Computed values

Formula & Case & Method & Remark & Result \\
\hline
a-SiO₂ with a surface fluorine concentration of 4.1 at./nm² & etch step (*O)SiF3 + HF(g) → *OH + SiF4(g) (HF breaking the last Si-O back bond; once the site has reacted with 1 HF), reacting Si initially has nearest neighbors F at 1.56, 1.57 and 1.57 Å and O at 1.61 Å and loses its bond to the one at 1.61 Å, 1.45 nm² cell & RPBE//r2SCAN+rVV10 & not checked against measurements; one patch of a glass that a learned potential made; one site of one small amorphous model; the surface is metastable, as it has a lower form & reactant adsorption energy (negative if bound) -0.03 eV; ΔE (separated reactants → separated products) -0.63 eV; reaction energy from separated reactants to adsorbed products -0.21 eV; energy required to desorb the volatile reaction product -0.41 eV \\
gas-phase reaction Si(NMe2)(OMe)3 → Si(NMe2)(OMe)2 + OMe & - & a collision-limit estimate on CCSD(T)//PBE0-D3(BJ) & not checked against measurements & upper bound on log10(k∞/s⁻¹) at 200 °C -37.7; upper bound on log10(k∞/s⁻¹) at 300 °C -27.7; upper bound on log10(k∞/s⁻¹) at 400 °C -20.7 \\